Computed values

[PBEsol] Sc3FeGa3Sn2 [P-62m]: bulk modulus = 86 GPa